carbon on the oxygen site near the interface of a-SiO₂ on a-InGaZnO₄, 6.7 Å into the amorphous InGaZnO4 from interface 2 by HSE06 (remark: one site in one model; one charge is only metastable; the glass itself may hold the carrier; includes a wider rearrangement of the stack; an unsure charge correction; its depth differs with its charge; this method missed its lab check) -> transition level above valence band of amorphous InGaZnO4 (+6/+4) 2.65 eV
nitrogen on the oxygen site near the interface of a-Al₂O₃ on a-InGaZnO₄, 2.6 Å into the amorphous Al2O3 from interface 2, at a site bonded to 2 Al by HISS (remark: one site in one model; the same calculation in HSE06 missed its lab check) -> transition level above valence band of amorphous InGaZnO4 (0/-1) 3.37 eV